| Formula | Functional | Remark | Single-path hopping rate in the most favorable direction at 25 °C [s⁻¹] | Single-path hopping rate in the most favorable direction at 100 °C [s⁻¹] |
|---|---|---|---|---|
| a single Mn adatom on Rh(111) under 1.5% of biaxial compression | transition-state theory on r2SCAN+rVV10 with PBEsol's prefactor | not checked against measurements; the slab's magnetism may be an artefact | 3.5e+10 | 8e+10 |